DFT results

CHBr3 in P-3 by HSE06 hybrid DFT → calculated band gap Eg 4.8 eV